Simulation summary

compound	space group	case	method	r2SCAN Ziman electron-phonon resistivity at 77 K, SOC-corrected where applicable [μΩ cm]
Cu4Hf3Ge2	P-62m, No. 189	-	the Boltzmann equation for a metal (r²SCAN, scaled by Ziman's formula, with PBEsol's spin-orbit correction)	10.92
Zr2WSi2	P4/mbm	-	the Boltzmann equation for a metal (r²SCAN, scaled by Ziman's formula, with PBEsol's spin-orbit correction)	7.87
FeSi-type rhenium monosilicide	-	-	the Boltzmann equation for a metal (r²SCAN, scaled by Ziman's formula, with PBEsol's spin-orbit correction)	16.49
PtTh3	Cmcm, No. 63	-	the Boltzmann equation for a metal (r²SCAN, scaled by Ziman's formula, with PBEsol's spin-orbit correction)	12.61
Sn2AuNi	P-3m1, No. 164	-	the Boltzmann equation for a metal (r²SCAN, scaled by Ziman's formula, with PBEsol's spin-orbit correction)	2.28
Ba10Sb4O3	I4/mmm, No. 139	-	the Boltzmann equation for a metal (r²SCAN, scaled by Ziman's formula, with PBEsol's spin-orbit correction)	23.78
Au4Ag3	Immm, No. 71	-	the Boltzmann equation for a metal (r²SCAN, scaled by Ziman's formula, with PBEsol's spin-orbit correction)	0.78
TiHf2C3	P-3m1, No. 164	-	the Boltzmann equation for a metal (r²SCAN, scaled by Ziman's formula, with PBEsol's spin-orbit correction)	0.94
ordered Hf0.75Zr0.25N	Pm-3m, No. 221	spin-orbit: if heavy	the Boltzmann equation for a metal (r²SCAN, scaled by Ziman's formula, with PBEsol's spin-orbit correction)	2.05
Sc4SbTe4	C2/m	-	the Boltzmann equation for a metal (r²SCAN, scaled by Ziman's formula, with PBEsol's spin-orbit correction)	5.50
Mg6Ag5Tl	P4/mmm	spin-orbit: if heavy	the Boltzmann equation for a metal (r²SCAN, scaled by Ziman's formula, with PBEsol's spin-orbit correction)	1.64
fcc iridium	-	spin-orbit: if heavy	the Boltzmann equation for a metal (r²SCAN, scaled by Ziman's formula, with PBEsol's spin-orbit correction)	0.80